{"compound": "polar orthorhombic (Pca21) ZrO2", "system": "clamped to the polar phase's (001) plane at +2% biaxial strain, in its own lowest orientation", "method": "PBEsol", "remark": "not checked against measurements", "energy referenced to the polar Pca21 film [meV per formula unit]": -10.3}
{"compound": "a 2-atom Co cluster on TiN(111), with a full layer of F in the places of the next N", "system": "lowest form found, unreacted with the surface", "method": "r2SCAN+rVV10", "remark": "this method missed its lab check; rests on an intact structure that is metastable against reacting with the surface; an idealized termination", "cluster binding energy per atom vs. separated adatoms on the surface (positive = bound) [eV]": 0.44, "adatom detachment energy (one atom, final state an isolated adatom) [eV]": 0.88, "cluster binding energy per atom with respect to atoms in vacuum (> 0 if bound) [eV]": 1.39}
{"compound": "PCl3 on clean Co(0001)", "system": "not dissociated, surface concentration 1.19E14 cm-2", "method": "r2SCAN+rVV10", "remark": "at best metastable, as a reacted form is lower in r2SCAN+rVV10", "adsorption-induced deformation energy of the surface [eV]": 0.06, "deformation energy of the adsorbate [eV]": 0.08, "interaction energy of the strained adsorbate and surface in the distortion/interaction analysis [eV]": -1.97, "E_ads,nl (nonlocal dispersion part of the adsorption energy) [eV]": -0.49, "ΔE_ZPE on adsorption [eV]": 0.01, "top harmonic vibrational wavenumber of the adsorbate [1/cm]": 498}
{"compound": "α-cristobalite SiO2(101) surface with 4.9 single silanol groups per nm²", "system": "Mo atom (in C8H19MoN2; bonded to H and 2 N, and to O of the surface) of the adsorbed product of the step O-Mo(NtBu)2(NMe2)* → O-MoH(NtBu)2* + MeN=CH2 (earlier: Mo(NtBu)2(NMe2)2 binds at O-H and loses NMe2 as HNMe2), coverage = 0.61/nm2", "method": "r2SCAN+rVV10", "remark": "the product may have lower forms", "d_Mo-H [Å]": 1.69, "Mo-N bond length (min) [Å]": 1.73, "maximum Mo–N bond length [Å]": 1.77, "distance from adsorbate Mo to the bonded surface O atom [Å]": 1.94, "z − z(top heavy atom of the adsorbate-free surface) [Å]": 1.4}